Simulation summary

ordered PbZr0.5Ti0.5O3 in R3m, Rh-on-Zr substitution
functional: r2SCAN with HSE06 band edges
remark: less sure for a partly filled d or f shell; a charge may not be stable; the host's gap is unsure
transition level above valence band (+1/0): 0.97 eV
transition level below conduction band (+1/0): 2.91 eV
transition level above valence band (0/-1): 1.19 eV
transition level below conduction band (0/-1): 2.69 eV

zinc-blende CdTe in F-43m, H on Te's site
functional: DD-RSH-CAM
remark: spin-orbit coupling matters here, and is left out; this method missed its lab check
transition level above valence band (+1/-1): 1.54 eV
transition level below conduction band (+1/-1): 0.42 eV

an adatom of S on free-standing monolayer 1T-PtSe2
functional: r2SCAN+rVV10
remark: the carrier is lower when delocalised; such values missed their lab check
transition level above valence band (0/-1): 2.16 eV
transition level below conduction band (0/-1): -0.59 eV
transition level relative to the vacuum level (0/-1): -3.79 eV

4H-SiC in P6_3mc, Sc-on-Si substitution next to a P-on-C substitution, global-minimum configuration found for each charge state
functional: HSE06
remark: not checked against measurements
transition level above valence band (+1/0): 0.34 eV
pressure coefficient of the transition level's height above the valence band (+1/0): 4 meV/GPa
pressure coefficient of the transition level's depth below the conduction band (+1/0): -1 meV/GPa

zircon-type HfSiO4, H interstitial next to a La-on-Hf substitution, global-minimum configuration found for each charge state
functional: HSE06
remark: not checked against measurements
transition level above valence band (+2/+1): 0.17 eV
pressure coefficient of the transition level's height above the valence band (+2/+1): -8 meV/GPa
pressure coefficient of the transition level's depth below the conduction band (+2/+1): 33 meV/GPa

rhombohedral LaAlO3 in R-3c, B on La's site
functional: HSE06
remark: r2SCAN misplaces the host's 4f levels; a lower state may be missing; the host's gap may be too narrow
transition level above valence band (+1/0): 0.47 eV
transition level below conduction band (+1/0): 5.01 eV
transition level above valence band (0/-2): 5.06 eV
transition level below conduction band (0/-2): 0.42 eV

vacancy of In beside an adatom of H in free-standing monolayer InSe
functional: HSE06
remark: a lower state was found; such values missed their lab check
transition level above valence band (+2/0): 0.20 eV
transition level below conduction band (+2/0): 2.07 eV
transition level relative to the vacuum level (+2/0): -6.24 eV

zinc-blende BP, Ar interstitial
functional: DD-RSH-CAM
remark: the carriers may be the host's own; a lower state may be missing; this method missed its lab check
transition level above valence band (+1/0): 0.73 eV
transition level below conduction band (+1/0): 1.22 eV

ordered In0.125Al0.875N in Cm, Pd-on-In substitution, atomically ordered alloy
functional: DD-RSH-CAM
remark: less sure for a partly filled d or f shell
transition level above valence band (+2/+1): 0.58 eV
transition level below conduction band (+2/+1): 4.64 eV
transition level above valence band (+1/0): 1.32 eV
transition level below conduction band (+1/0): 3.89 eV
transition level above valence band (0/-1): 2.97 eV
transition level below conduction band (0/-1): 2.24 eV

free-standing monolayer phosphorene with an Si adatom
functional: r2SCAN+rVV10 + SOC
remark: such values missed their lab check
transition level above valence band (+1/0): -0.10 eV
transition level below conduction band (+1/0): 1.13 eV
transition level relative to the vacuum level (+1/0): -5.29 eV

α-quartz GeO2 in P3_121, Mn-on-Ge substitution
functional: DD-RSH-CAM
remark: less sure for a partly filled d or f shell; the host's gap may be too wide; this method missed its lab check
transition level above valence band (+1/0): 2.30 eV
transition level below conduction band (+1/0): 6.08 eV
transition level above valence band (0/-1): 4.02 eV
transition level below conduction band (0/-1): 4.36 eV
transition level above valence band (-1/-2): 6.67 eV
transition level below conduction band (-1/-2): 1.71 eV

rutile TiO2 in P4_2/mnm, Pd-on-Ti substitution, total spin moment of 1 μB in the -1 charge state and 2 μB in the -2 charge state
functional: DD-r2SCAN
remark: depends on the cell's size
transition level above valence band (-1/-2): 2.03 eV
transition level below conduction band (-1/-2): 1.45 eV

ordered In0.25Al0.75P in P-43m, C-on-In substitution, atomically ordered alloy
functional: r2SCAN with HSE06 band edges
remark: a charge may not be stable; the host's gap may be too narrow; this method missed its lab check
transition level above valence band (+1/0): 1.59 eV
transition level below conduction band (+1/0): 0.81 eV
transition level above valence band (0/-1): 1.80 eV
transition level below conduction band (0/-1): 0.60 eV

ordered Hf0.5Zr0.5O2 in P2_1, Li-on-Zr substitution, atomically ordered alloy
functional: HSE06
remark: the host's gap may be too narrow
transition level above valence band (+2/+1): 0.90 eV
transition level below conduction band (+2/+1): 4.84 eV
transition level above valence band (+1/-1): 1.34 eV
transition level below conduction band (+1/-1): 4.40 eV
transition level above valence band (-1/-3): 1.70 eV
transition level below conduction band (-1/-3): 4.03 eV

Si2CN4 in Aea2, In-on-C substitution
functional: DD-RSH-CAM
remark: a lower state may be missing; an unsure finite-size correction; the carriers may be the host's own; a charge may not be stable; this method missed its lab check
transition level above valence band (-3/-5): 7.01 eV
transition level below conduction band (-3/-5): 0.45 eV

zircon-type ZrSiO4, Co interstitial
functional: DD-RSH-CAM
remark: a lower state may be missing; not converged with the cell's size; less sure for a partly filled d or f shell; the carriers may be the host's own; a charge may not be stable; this method missed its lab check
transition level above valence band (+4/+3): 0.95 eV
transition level below conduction band (+4/+3): 7.05 eV

an extra Ti atom in amorphous Si3N4, mean over cells' lowest sites
functional: PBEsol on r2SCAN geometries
remark: not checked against measurements; a learned potential made the glass; the guest binds to a flaw of the glass in some cells; charge or spin leaves the guest in some cells; this method may prefer other sites
transition level above valence band (+3/+2): 0.69 eV
transition level above valence band (+2/+1): 1.17 eV

cubic Y2O3 in Ia-3, interstitial B
functional: G₀W₀@r2SCAN + r2SCAN relaxation energies
remark: a lower state may be missing; a charge may not be stable; the carriers may be the host's own; the host's gap may be too narrow; not converged with the cell's size; not checked against measurements
transition level above valence band (-2/-3): 5.87 eV

Si, Pt on a lattice site next to Bi on a lattice site, total magnetization (μB): 1 for q = 0, 0 for q = -1, metastable minimum for q = -1
functional: DD-r2SCAN
remark: the spin is unsure
transition level above valence band (0/-1): 0.88 eV
transition level below conduction band (0/-1): 0.27 eV

alpha-Al2O3 in R-3c, C on Al's site, net spin 1 μB at charge -2 and 2 μB at charge -3
functional: r2SCAN
remark: one charge is never the lowest (negative U); the spin is unsure; this method missed its lab check
transition level above valence band (-2/-3): 5.13 eV
transition level below conduction band (-2/-3): 2.02 eV

C in Fd-3m, N interstitial, total spin moment of 1 μB in the 0 charge state and 0 μB in the -1 charge state
functional: DD-r2SCAN
transition level above valence band (0/-1): 4.27 eV
transition level below conduction band (0/-1): 1.31 eV

ordered Mg0.5Zn0.5O in Pmc2_1, Co-on-Mg substitution, atomically ordered alloy
functional: HSE06
remark: less sure for a partly filled d or f shell; the host's gap may be too narrow; this method missed its lab check
transition level above valence band (+1/0): 1.63 eV
transition level below conduction band (+1/0): 2.24 eV

zinc-blende ZnS, Mo-on-Zn substitution
functional: DD-RSH-CAM
remark: less sure for a partly filled d or f shell
transition level above valence band (+2/+1): 1.41 eV
transition level below conduction band (+2/+1): 2.68 eV
transition level above valence band (+1/0): 2.35 eV
transition level below conduction band (+1/0): 1.74 eV
transition level above valence band (0/-1): 3.48 eV
transition level below conduction band (0/-1): 0.62 eV

wurtzite GaN in P63mc, Sn on Ga's site next to interstitial H, net spin 1 μB at charge +1 and 0 μB at charge 0, in a metastable form at charge +1
functional: HISS
remark: one charge is never the lowest (negative U); this method missed its lab check
transition level above valence band (+1/0): 1.47 eV
transition level below conduction band (+1/0): 2.58 eV

nitrogen substituting for oxygen in amorphous gallium zinc oxide with Ga:Zn = 2:1, substitution at O sites coordinated to 2 Ga and 1 Zn, mean of 7 sites
functional: HSE06
remark: a learned potential made the glass; not checked against measurements, and a related check on crystals missed
transition level above valence band (+1/-1): 1.80 eV

ordered GeSe0.75S0.25 in P-1, Rh-on-Ge substitution, ordered alloy, 2i site coordinated by 1 S and 2 Se, mean distance 2.53 Å
functional: HSE06
remark: less sure for a partly filled d or f shell; a charge may not be stable
transition level above valence band (-2/-3): 1.25 eV
transition level below conduction band (-2/-3): 0.21 eV

Ge, single vacancy next to In on a lattice site, total spin moment of 1 μB in the 0 charge state and 0 μB in the -1 charge state
functional: HISS
remark: it has rearranged away from the named sites; the spin is unsure; this method missed its lab check
transition level above valence band (0/-1): 0.26 eV
transition level below conduction band (0/-1): 0.80 eV

one Y interstitial in phosphorus-doped silica glass with one P per eight Si, most stable site in each amorphous cell, cell-averaged
functional: PBEsol on r2SCAN geometries
remark: not checked against measurements; the glass is a bond-switching model
transition level above valence band (+3/+1): 1.24 eV
transition level above valence band (+1/0): 4.16 eV

gallium arsenide GaAs, As-site vacancy next to a C-on-As substitution, total spin moment of 1 μB in the -1 charge state and 0 μB in the -2 charge state
functional: DD-r2SCAN
remark: one charge is never the lowest (negative U); the pair isn't bound at some charges
transition level above valence band (-1/-2): 1.18 eV
transition level below conduction band (-1/-2): 0.17 eV

β-Si3N4, P-on-Si substitution next to a Ge-on-Si substitution, total magnetization (μB): 0 for q = -1, 1 for q = -2, metastable minimum for q = -2
functional: HSE06
remark: it has rearranged away from the named sites; one charge is never the lowest (negative U)
transition level above valence band (-1/-2): 5.43 eV
transition level below conduction band (-1/-2): 0.34 eV

aluminum nitride AlN, H interstitial next to a Hf-on-Al substitution, global-minimum configuration found for each charge state
functional: r2SCAN
remark: not checked against measurements
transition level above valence band (0/-1): 4.81 eV
pressure coefficient of the transition level's height above the valence band (0/-1): 14 meV/GPa
pressure coefficient of the transition level's depth below the conduction band (0/-1): 28 meV/GPa

rhombohedral BaTiO3, Rh-on-Ti substitution
functional: DD-RSH-CAM
remark: a charge may not be stable; less sure for a partly filled d or f shell; the carriers may be the host's own
transition level above valence band (+3/+1): 0.97 eV
transition level below conduction band (+3/+1): 4.22 eV